[LDA] As4Se3 (space group R-3m) (remark: doubtful: it relaxed to a cell whose proportions differ from the given one's by over 8%): elastic constant C44 = 52.75 GPa, Poisson's ratio (Hill average) = 0.244
[SG4] Na4BaBi2 (space group R-3m): elastic constant C44 = 11.11 GPa, Poisson's ratio (Hill average) = 0.237, longitudinal speed of sound in a polycrystal = 2.873 km/s, transverse speed of sound in a polycrystal = 1.686 km/s, elastic Debye temperature = 174.5 K